Calculated properties

harmonic transition-state theory on r2SCAN+rVV10//rev-vdW-DF2 predicts that Mo(PF2)(PF3)3* dissociation into Mo(PF3)3* and PF2* on Mo(110) (remark: the same calculation in rev-vdW-DF2 missed its lab check on barriers) has a log10(k_1/s⁻¹), forward step, T = 200 °C of 5.5, a log10(k_1/s⁻¹), forward step, T = 300 °C of 6.8, a log10(k_1/s⁻¹), forward step, T = 400 °C of 7.7 and a log10 of the site-normalized backward rate constant in s⁻¹ at unit coverages, 300 °C of 1.8.

harmonic transition-state theory on RPBE//rev-vdW-DF2 predicts that the reaction Ru(C6H6)(chd)* → Ru(cyclo[CH2CHCHCHCHCH])(C6H6)* + H* on Ru(0001) precovered with 1.3 chd per nm² (1.59 nm² cell, chd: 1,3-cyclohexadiene) (remark: the search may have missed a lower arrangement of the layer; may be too fast, as any rise to the separated fragments isn't counted; the reactant is unbound in this method, so this means little) has a log10(k_1/s⁻¹), forward step, T = 200 °C of 8.6, a log10(k_1/s⁻¹), forward step, T = 300 °C of 9.3 and a log10(k_1/s⁻¹), forward step, T = 400 °C of 9.9.

harmonic transition-state theory on r2SCAN+rVV10//rev-vdW-DF2 gives the conversion of Ir(acac)3 adsorbed on Ir(211) to surface-bound Ir(CH3C(O)CC(CH3)O)(acac)2 plus one hydrogen adatom (acac: acetylacetonate) (remark: the same calculation in rev-vdW-DF2 missed its lab check on barriers) a log10(k_1/s⁻¹), forward step, T = 200 °C of 9.2, a log10(k_1/s⁻¹), forward step, T = 300 °C of 9.6, a log10(k_1/s⁻¹), forward step, T = 400 °C of 10.0, a log10 of the site-normalized backward rate constant in s⁻¹ at unit coverages, 300 °C of -8.0 and a log10 of the reaction probability per gas-surface collision at 300 °C of 0.0.

harmonic transition-state theory on r2SCAN+rVV10//rev-vdW-DF2 gives CH3CH2CH* → CH3CH2C* + H* on Rh(211) (remark: the same calculation in rev-vdW-DF2 missed its lab check on barriers; the slab's lower magnetic state isn't used) a log10(k_1/s⁻¹), forward step, T = 200 °C of 12.0, a log10(k_1/s⁻¹), forward step, T = 300 °C of 12.2, a log10(k_1/s⁻¹), forward step, T = 400 °C of 12.3 and a log10 of the site-normalized backward rate constant in s⁻¹ at unit coverages, 300 °C of 5.4.

harmonic transition-state theory on optB88-vdW//rev-vdW-DF2 predicts that the decomposition of surface-bound Ta(CH2)(CH3) to surface-bound Ta(CH3) and CH2 on aluminum-terminated Al3Ta(110) (remark: the same calculation in rev-vdW-DF2 missed its lab check on barriers; the saddle has no imaginary mode on a rigid slab) has a log10(k_1/s⁻¹), forward step, T = 200 °C of 2.1, a log10(k_1/s⁻¹), forward step, T = 300 °C of 4.0, a log10(k_1/s⁻¹), forward step, T = 400 °C of 5.4 and a log10 of the site-normalized backward rate constant in s⁻¹ at unit coverages, 300 °C of 10.3.

harmonic transition-state theory on optB88-vdW//rev-vdW-DF2 gives the reaction BC* → B* + C* on Ru/Si-terminated CsCl-type RuSi(110) (remark: the same calculation in rev-vdW-DF2 missed its lab check on barriers; the surface itself rearranges) a log10(k_1/s⁻¹), forward step, T = 200 °C of -1.2, a log10(k_1/s⁻¹), forward step, T = 300 °C of 1.3 and a log10(k_1/s⁻¹), forward step, T = 400 °C of 3.1.

harmonic transition-state theory on r2SCAN+rVV10//rev-vdW-DF2 predicts that CH3NH* → CH3N* + H* on Cu(111) (remark: the same calculation in rev-vdW-DF2 missed its lab check on barriers) has a log10(k_1/s⁻¹), forward step, T = 200 °C of 1.6, a log10(k_1/s⁻¹), forward step, T = 300 °C of 3.6, a log10(k_1/s⁻¹), forward step, T = 400 °C of 5.1 and a log10 of the site-normalized backward rate constant in s⁻¹ at unit coverages, 300 °C of 4.6.